Zr6Mo in R-3 by EAM (force field) -> lowest optical phonon at the zone centre (negative if imaginary) 10.97 cm⁻¹